Computed values

a-InGaZnO4 (low density, 5.53 g/cc), O atom (bonded to 3 Ga; 2.42 Å from the defect) at an O vacancy holding two H (charge 0; as two H on metals; the missing O was bonded to 1 In, 1 Ga and 1 Zn; nearest metals Zn at 2.6 Å, In at 2.6 Å, Ga at 2.7 Å, Zn at 2.9 Å and Zn at 3.2 Å) by HSE06 on r2SCAN geometries (remark: such values missed their lab check; a learned potential made the glass; the sign means little, as η is near 1) -> C_Q(¹⁷O) 4.72 MHz